When SiGe (F-43m) with O on 3.12% of the Ge sites (7.3×10²⁰ cm⁻³) (ordered alloy, periodic array of neutral dopants, at the undoped r2SCAN lattice, lowest competing form, site symmetry 3m) is calculated with DFT-r2SCAN (remark: not checked against measurements), the ΔE relative to the preferred form with site symmetry mm2 is 0.63 eV, the mean bond distance between the oxygen atom and its first neighbours is 2.217 Å, the shortest nearest-neighbour bond length at the oxygen atom is 1.920 Å, the longest bond distance from O to its first coordination shell is 3.109 Å and the magnitude of the O off-centring from the lattice site is 0.81 Å.
When germanium (space group Fd-3m) with a substitutional oxygen concentration of 1.4×10²¹ atoms/cm³ (3.12 at.%) (periodic array of neutral dopants, at the undoped r2SCAN lattice, lowest competing form, site symmetry 3m) is calculated with DFT-r2SCAN (remark: not checked against measurements), the ΔE relative to the preferred form with site symmetry mm2 is 0.18 eV, the mean bond distance between the oxygen atom and its first neighbours is 2.298 Å, the shortest nearest-neighbour bond length at the oxygen atom is 2.049 Å, the longest bond distance from O to its first coordination shell is 3.047 Å and the magnitude of the O off-centring from the lattice site is 0.79 Å.
We ran DFT-r2SCAN on Si3Ge (P-4m2) doped with cadmium to 7.5×10²⁰ cm⁻³ (2.08% of the silicon sites) (ordered alloy, periodic array of neutral dopants, site beside 2 Si and 2 Ge, at the undoped r2SCAN lattice, a competing form, moved to the site beside 4 Si, site symmetry -42m) (remark: not checked against measurements) and found that its ΔE relative to the preferred form with site symmetry mm2 is 0.24 eV, its mean bond distance between the cadmium atom and its first neighbours is 2.511 Å, its magnitude of the Cd off-centring from the lattice site is 0.00 Å and its total moment μ_tot per dopant is 0.51 μB.